Simulation summary

At the r2SCAN level, Ta5Fe in P4/mmm shows a logarithmic volume derivative of the magnetic moment of 2.67 and a bulk modulus under hydrostatic loading of 200 GPa.
At the r2SCAN+rVV10 level, RbAgPu$_2$Te$_4$ in Cmcm shows an E$_{hull}$ of 0.0 meV per atom, a cohesive energy E$_c$ of 3.87 eV atom⁻¹, a crystallographic density D$_x$ of 7.23 g/cm³ and a formation energy per atom including spin-orbit coupling of -1.163 eV atom⁻¹.
According to r2SCAN, Pd$_2$Pt in P$\bar{3}$m1 has a magnitude of the Pd spin magnetic moment with spin-orbit coupling of 0.25 μB, a magnitude of the Pt spin magnetic moment with spin-orbit coupling of 0.20 μB and a net spin magnetisation including spin-orbit coupling of 0.67 μB per formula unit.
At the r2SCAN level, Mo$_2$RhIr in Pmm2 shows a mean Bader basin volume V$_{Bader}$ of Mo of 13.0 Å3, a mean Bader basin volume V$_{Bader}$ of Rh of 15.3 Å3 and a mean Bader basin volume V$_{Bader}$ of Ir of 17.2 Å3.
At the r2SCAN+rVV10 level, NH$_4$(H$_2$O$_2$)F in Pnma shows a calculated E$_g$^dir of 4.58 eV.
At the r2SCAN level, K$_5$CmO$_5$ in C2/m shows a M$_{tot}$ of 0.00 μB per formula unit.
According to r2SCAN+rVV10, SrCaNi$_3$ in P3m1 has a width of the hyperbolic region of 0.00 eV and a mean imaginary dielectric constant ε₂ due to interband transitions at wavelengths of 800 to 2500 nm of 32.
At the r2SCAN level, Ti$_2$Ga$_3$ in P4/m shows a ratio of absorption cross-section to particle volume for a small sphere suspended in water at wavelengths of 400 to 700 nm of 13 μm²/μm³ and a ratio of absorption cross-section to particle volume for a small sphere suspended in water at wavelengths of 700 to 1350 nm of 5.1 μm²/μm³.
According to HSE06, AgReCl$_4$ in P$\bar{1}$ has a highest Re on-site moment magnitude within atom-centered spheres of 0.76 μB.
At the r2SCAN level, NaWSbO6 in Imma shows an O 2p orbital occupancy per atom of 5.0 and an occupied O 2p band center relative to the valence band maximum of -2.23 eV.
According to r2SCAN+rVV10, C5H14N2O7Se2V in P21 has a T$_{Curie}$ of 1.6 K, a mean-field ordering temperature of 4.0 K, a θ$_{CW}$ of 4.0 K and a magnon bandwidth W of 4.5 meV.
According to r2SCAN, RbH$_3$P$_2$O$_6$ in P$\bar{1}$ has an O 2p orbital occupancy per atom of 5.0 and an occupied O 2p band center relative to the valence band maximum of -3.10 eV.